low-cristobalite SiO2(101) (single-silanol coverage: 4.9 nm⁻²), band of the O-H stretch of hydrogen-bonded OH bonded to Si (one mode per cell) at the reacting site before the step O-MoOCl3* + H → O-MoOCl2* + HCl (earlier: MoOCl4 binds at O-H and loses Cl as HCl), 1.6 nm² supercell by DFT-PBEsol (remark: such values missed their lab check in r2SCAN+rVV10) => harmonic wavenumber 3430 cm-1
pristine Ir(111) slab, band of the antisymmetric Si-C stretch of CH3 bonded to Si (mixed with the rock of CH3 bonded to Si; one mode per cell) at the reacting site after the step SiMe3* → SiMe2* + Me* (earlier: SiMe3(NMe2) dissociates at its bond to NMe2), 1.0 nm² supercell by r2SCAN+rVV10 (remark: not checked against measurements; the product may have lower forms) => infrared intensity (per cell, field normal to the surface) 0.2 km/mol
zinc-blende GaP (space group F-43m), Te on P's site next to interstitial H, charge +1, spin 1/2, about Cs symmetry, nucleus: Te with 4 Ga at 2.62 to 2.66 Å and 1 H at 2.64 Å, part of the defect, 5.98 Å from the atom with the most spin by DFT-HSE06 (remark: this charge is never the stable one) => net spin on the atom (in its Voronoi cell) 0.005 electrons, net p spin on the atom (in its PAW sphere) -0.001 electrons, net d spin on the atom (in its PAW sphere) 0.004 electrons
reaction Ru(acac)2* + H* → Ru(acac)* + Hacac* on Al/Ru-terminated RuAl(110), Hacac: acetylacetone (enol), acac: acetylacetonate by harmonic transition-state theory on optB88-vdW//rev-vdW-DF2 (remark: the same calculation in rev-vdW-DF2 missed its lab check on barriers; the saddle is only one stage's, and another may be higher; DFT didn't follow the whole path) => log10 of the forward rate constant in s⁻¹ (200 °C, per site at unit coverages) -11.2, log10 of the forward rate constant in s⁻¹ (300 °C, per site at unit coverages) -6.9, log10 of the forward rate constant in s⁻¹ (400 °C, per site at unit coverages) -3.9, log10 of the backward rate constant in s⁻¹ (300 °C, per site at unit coverages) -1.8
monoclinic ZrO2 (space group P21/c), Cl incorporated on the O sublattice next to La incorporated on the Zr sublattice, charge +1, spin 1/2, on the O site with 3 Zr at a mean 2.09 Å, about C1 symmetry, nucleus: Zr with 7 O at 2.06 to 2.26 Å, 2.26 Å from the atom with the most spin by DFT-HSE06 (remark: this charge is never the stable one; the isotropic part lacks core polarization) => axial ⁹¹Zr hyperfine coupling b (A∥ = a + 2b) 0.37 MHz
AlN with dual cation substitution by Mg (8.33%) and Zr (8.33%) in the layered-hexagonal (h-BN-type) phase, layers held planar, epitaxially strained to the (0001) plane of the wurtzite phase at +3% biaxial strain, single Al40Mg4Zr4N48 SQS by DFT (LDA) (remark: not checked against measurements) => energy relative to the wurtzite film 103.5 meV per formula unit
reaction [Bi(C6H6O7)(H2O)5]⁺ ⇌ [Bi(C6H5O7)(H2O)4] + H2O + H⁺ in aqueous solution, ligand, in any protonation state: citrate by ωB97M-V/C-PCM//B3LYP-D4 with no outer waters and a literature proton hydration energy (remark: the same calculation in ωB97M-V/SMD missed its lab check) => pKa at 25 °C -6.1
amorphous Ga2O3, reaction Ga-O + HF → Ga-F + H-O of one molecule with one Ga-O bond, at one 2.01 Å bond picked as typical, with the attacked Ga bonded to 6 O, and the leaving O to 3 Ga at angles of 107° and 131° to the bond by r2SCAN+rVV10 (remark: a learned potential made the glass; other bonds change too; the molecule falls apart with no barrier; the attacked bond doesn't fully break) => zero-point correction to the reaction energy (from the free gas and the empty glass) 0.12 eV
cation-codoped polar orthorhombic Hf0.5Zr0.5O2 containing Mg (6.25% of cation sites) and W (6.25% of cation sites), 0 GPa, one Hf14Zr14Mg2W2O64 quasirandom supercell, spatially uniform +P to −P switching, cross-plane oxygen motion through Pbcm by DFT-PBEsol (remark: not checked against measurements) => switching barrier 137.1 meV per formula unit, energy of the reversed state relative to the start, with the dopants left in place 2.4 meV per formula unit, spontaneous polarization (half the charge switched along c) 68.6 μC/cm²
gaseous MgCp(vinyl), name: (cyclopentadienyl)(vinyl)magnesium by r2SCAN-D4//ωB97X-D3(BJ) (remark: not checked against measurements) => vertical ionization energy 8.39 eV, adiabatic ionization energy 7.96 eV
biaxially strained H-covered Si(001)-(2×1), ε = −1.5%, neutral Bi atom on Si's site, surface cell area 2.29 nm² by r2SCAN+rVV10 (remark: this method missed its lab check) => segregation energy from the ninth atomic layer to the second atomic layer (negative if favourable) -0.23 eV, segregation energy from the ninth atomic layer to the third atomic layer (between the dimer rows) (negative if favourable) -0.13 eV, segregation energy from the ninth atomic layer to the third atomic layer (under a dimer row) (negative if favourable) 0.08 eV, segregation energy from the ninth atomic layer to the fourth atomic layer (between the dimer rows) (negative if favourable) -0.16 eV, segregation energy from the ninth atomic layer to the fourth atomic layer (under a dimer row) (negative if favourable) 0.20 eV, segregation energy from the ninth atomic layer to the sixth atomic layer (negative if favourable) 0.01 eV
aqueous conversion of [Hf(C4H2O4)(OH)2(H2O)5] (dodecahedral, singlet, ligand bound by 1 carboxyl O) to [Hf(C4H2O4)(OH)2(H2O)3] (capped trigonal prismatic, singlet, ligand bound by 2 carboxyl O), balanced by liquid water; ligand, in any protonation state: maleate by ωB97M-V/SMD//B3LYP-D4 with no outer waters (remark: not checked against measurements) => standard Gibbs energy change at 25 °C -14.9 kJ/mol
reaction Rh(MeCp)(chd)* + O* → Rh(chd)* + cyclo[C(CH3)(O)CHCHCHCH]* on Rh(211) precovered with 7.9 O per nm², 1.78 nm² cell, chd: 1,3-cyclohexadiene by rev-vdW-DF2 (remark: this method missed its lab check on clean surfaces' barriers; the layer rearranges into a higher form than its reference, and a lower one may exist; an adsorbate's ring lies on the surface, and has nearly left its metal; the barrier may be too high, as the path starts above the reactants' lowest state; the barrier may be too low, as DFT didn't follow the whole path; DFT didn't follow the whole path) => activation barrier from the separately adsorbed reactants 2.22 eV
fluorine incorporated in place of oxygen in the amorphous InGaZnO4 network, mean over 10 sites with 1 In + 1 Ga + 1 Zn around the defect's anion by DFT-HSE06 (remark: a learned potential made the glass; not checked against measurements; a lower hop is often missed; one hop doesn't show how mobile it is; the sites that gave a value needn't be typical) => lowest single-hop barrier (charge +1, F moves to another place) 1.97 eV
theta-Al2O3, Ga incorporated on the Al sublattice next to Mg incorporated on the Al sublattice, charge 0, spin 1/2, on the Al site with 4 O at a mean 1.77 Å and the Al site with 6 O at a mean 1.93 Å, about C1 symmetry, nucleus: O with 2 Al at 1.72 to 1.73 Å and 1 Mg at 1.96 Å, 2.87 Å from the atom with the most spin by DFT-HSE06 (remark: HSE06, which gave the structure, may spread the hole too far) => principal ¹⁷O hyperfine value (smallest in size) 0.77 MHz, principal ¹⁷O hyperfine value (middle in size) 0.87 MHz, principal ¹⁷O hyperfine value (largest in size) -16.6 MHz, core-polarization part of the isotropic ¹⁷O hyperfine coupling 4.60 MHz
clean Si(100)-p(2×2) buckled-dimer surface after addition of 1.7 HCl per nm², recoil ejection of H from the surface, H knocked outward at 0° to the surface normal, starting 0.51 Å below the highest atom, 1 H-Si bond to the substrate, 1.18 nm² supercell at 0 K by r2SCAN molecular dynamics (remark: not checked against measurements) => outward kinetic energy left to the H once it has escaped (estimated after a recoil of 3.706 eV) 0.09 eV, outward kinetic energy left to the H once it has escaped (estimated after a recoil of 5.206 eV) 1.64 eV
pristine (0001) facet of Co, ordered monolayer of the phosphonic acid C10H6F17O3P (R-PO(OH)2 → RPO3H* + ½ H2, R = 1H,1H,2H,2H-perfluorodecyl), areal density 2.72 nm⁻², 1-molecule supercell by rev-vdW-DF2 (remark: not checked against measurements; uncertain by about 0.2 μB) => change in the ferromagnetic slab's spin moment on coating 0.0 μB per molecule
bare Pt(111), surface Pt atom (bonded to 9 Pt, and to Ti of the adsorbate; level with the adsorbate-free surface's top heavy atom; one of 2 alike) beside the adsorbed product of the step TiCl3* → TiCl2* + Cl* (earlier: TiCl4 dissociates at its bond to Cl), coverage 0.94 per nm² by r2SCAN ΔSCF on r2SCAN+rVV10 geometries (remark: its lab check passed, but had no case like this; the program warned about the relaxation's electronic state; the product may have lower forms) => core-level Pt 4f7/2 binding energy (from the Fermi level, calibrated to one measured line) 70.74 eV, core-level Pt 4f7/2 binding-energy shift (relative to the substrate's own line) -0.32 eV, initial-state part of the Pt 4f7/2 shift (relative to the substrate's own line) -0.46 eV, final-state (screening) part of the Pt 4f7/2 shift (relative to the substrate's own line) 0.14 eV
2H-WSe2, W monovacancy next to a H interstitial defect, 2H polytype, at the measured lattice, charge -2, Cs but nearly C2v symmetry by DFT-PBEsol => mean distance from H to 2 W neighbours (for the defect's H) 1.884 Å
wurtzite-type GaN with strontium substituted on 8.33% and tin on 8.33% of the cation sites, zero stress, single Ga40Sr4Sn4N48 SQS, monodomain state by DFT-PBEsol (remark: not checked against measurements) => piezoelectric constant e33 0.76 C/m², piezoelectric constant e31 -0.41 C/m², piezoelectric constant e15 -0.34 C/m², piezoelectric constant e31,f of a clamped film -0.65 C/m²
amorphous Si2N2O with 1.7 NH2, 3.4 OH and 3.4 NH per nm², etch step (*NH)2(*O)SiF + HF(g) → (*NH)(*O)SiF2 + *NH2 (HF breaking the Si-N back bond, with a neighbouring group of the surface as the proton's relay), at a site where one Si atom starts bonded to F at 1.59, O at 1.64, N at 1.69, N at 1.71 Å, 1.18 nm² cell by rev-vdW-DF2//r2SCAN+rVV10 (remark: not checked against measurements; its edge-sharing tetrahedra may be unusually reactive; one patch of a glass that a learned potential made; one site of one small amorphous model; the surface is metastable, as it has a lower form) => reaction energy (from the separated reactants to the product) -1.12 eV
a free-standing (101) film of 8 cation layers cut from polar orthorhombic (Pca21) HfO2, polar axis c, at -1.5% biaxial strain, bare by r2SCAN on r2SCAN+rVV10 geometries (remark: not checked against measurements; it may have no barrier to the lower form; only metastable) => vacuum level at the polarization's positive face minus that at its negative face -2.88 eV
the gas-phase dissociative ionization e⁻ + Ge(OH)(OtBu) → Ge(OtBu) + OH⁺ + 2 e⁻ by CCSD(T)//ωB97X-D3(BJ) (remark: not checked against measurements) => thermochemical threshold energy at 0 K 17.48 eV
amorphous In-Ga-Zn oxide (In:Ga:Zn = 1:3:6), O atom (bonded to 1 Ga and 2 Zn; 2.86 Å from the defect) at an O vacancy (charge +2; the missing O was bonded to 1 Ga and 3 Zn; nearest metals Zn at 2.3 Å, Zn at 2.5 Å, Zn at 2.6 Å, Ga at 2.8 Å and Zn at 3.2 Å) by DFT-r2SCAN (remark: such values missed their lab check; a learned potential made the glass; includes a lasting rearrangement of the glass) => quadrupole coupling C_Q of ¹⁷O 4.62 MHz, field-gradient asymmetry η 0.24